DFT results

[r2SCAN+U] KUGeO5 in C2/c: Ge NQCC (absolute value) = 7.31 MHz, highest nuclear quadrupole resonance frequency of germanium = 1.20 MHz
[DFT-r2SCAN] barium lanthanum cobalt sulfide (BaLa2CoS5) in #140: pressure derivative of the band gap = -35.6 meV/GPa, computed volume deformation potential of the band gap aV = 2.23 eV, computed dE_g^dir/d ln V = 1.68 eV, logarithmic volume derivative of the magnetic moment = 0.14, incompressibility K = 62.7 GPa
[r2SCAN+rVV10] C14H10F4N2O4 in #2: 2p-projected electron count per C site in the occupied bands = 2.4, occupied C 2p band center relative to the valence band maximum = -5.18 eV, 1s-projected electron count per H site in the occupied bands = 0.6, occupied H 1s band center relative to the valence band maximum = -5.23 eV, 2p-projected electron count per O site in the occupied bands = 4.6, occupied O 2p band center relative to the valence band maximum = -3.72 eV
[DFT-r2SCAN] potassium sodium gold arsenide (KNa3Au2As2) in #6: average Bader volume per K atom = 20.1 Å3, average Bader volume per Na atom = 10.9 Å3, average Bader volume per Au atom = 32.0 Å3, average Bader volume per As atom = 39.1 Å3
[r2SCAN+U+rVV10] rubidium thallium manganese chloride (RbTl2MnCl5) in #140: electron DOS mass mde = 0.99 m0, conduction-band effective DOS at 300 K = 2.5e+19 cm^-3, energy separation to the next conduction band of the same spin = 0.35 eV, effective mass (holes) = 1.0 m0, hole DOS effective mass = 3.5 m0, valence band effective density of states Nv at 300 K = 1.6e+20 cm^-3
[DFT-r2SCAN] Sr-Mg-Au compound Sr2MgAu2 in #71: average Bader volume per Sr atom = 21.2 Å3, average Bader volume per Mg atom = 14.6 Å3, average Bader volume per Au atom = 41.0 Å3
[DFT-HSE06] copper(II) perrhenate in #2: computed energy gap = 3.70 eV
[r2SCAN+U] cubic perovskite barium plutonate: energy above hull (E_hull) = 43 meV atom⁻¹, crystal density = 8.28 g cm⁻³ [lab value: density = 8.52 g/cm³ (cubic)]
[DFT-r2SCAN] rubidium thallium yttrium fluoride (Rb2TlYF6) in #14: principal EFG component Vzz at the Rb site = -2.91 ×10²¹ V/m², EFG asymmetry parameter η at the Rb site = 0.81, Rb NQCC (absolute value) = 9.41 MHz, highest nuclear quadrupole resonance frequency of rubidium = 5.19 MHz, principal EFG component Vzz at the Tl site = -4.14 ×10²¹ V/m², EFG asymmetry parameter η at the Tl site = 0.54
[r2SCAN+rVV10] SrPb2O2Te in P21/m: electron effective mass at 2° from the a axis = 0.22 m0, electron mass parallel to the b-axis = 1.5 m0, effective mass of electrons at an angle of 2° to the normal of the ab plane = 1.8 m0
[DFT-r2SCAN] yttrium rhodium germanide (YRh2Ge2) in #139: N(EF) = 0.48 per eV per atom
[DFT-r2SCAN] NaNbO2 in P63/mmc: bandgap (r2SCAN, SOC not included) = 1.72 eV